First-principles data

| Formula | Symmetry | Case | Theory | Remark | Isotropic ³¹P hyperfine coupling constant [MHz] | Axial hyperfine parameter b of phosphorus-31 (with A∥ = a + 2b) [MHz] |
|---|---|---|---|---|---|---|
| zinc-blende GaP | - | Ga_P, charge +1, spin 3/2, about Td symmetry, nucleus: P with 4 Ga at 2.34 to 2.37 Å, 3.88 Å from the atom with the most spin, mean of 12 alike | hybrid DFT (HSE06) | the ground state is unsure; the isotropic part lacks core polarization | 16.5 | 7.07 |
| wurtzite GaN | No. 186 | (Be_Ga–P_N) defect complex, charge 0, spin 1/2, about Cs symmetry, nucleus: P with 3 Ga at 2.24 to 2.25 Å and 1 Be at 2.25 Å, part of the defect and with the most spin | hybrid DFT (HSE06) | the isotropic part lacks core polarization | 268 | 199 |
| alpha-quartz SiO2 | - | (Hf_Si–P_Si) defect complex, charge 0, spin 1/2, about C1 symmetry, nucleus: P with 4 O at 1.58 to 1.73 Å, part of the defect and with the most spin | hybrid DFT (HSE06) | this charge is never the stable one; the isotropic part lacks core polarization | 3441 | 148 |
| cubic InP | No. 216 | Pt_In, charge +1, spin 1, about Cs symmetry, nucleus: P with 1 Pt at 2.32 Å and 3 In at 2.61 to 2.64 Å, 2.32 Å from the atom with the most spin | hybrid DFT (HSE06) | the ground state is unsure; rough, as it's sensitive to the k-mesh; the isotropic part lacks core polarization | 14.0 | -9.99 |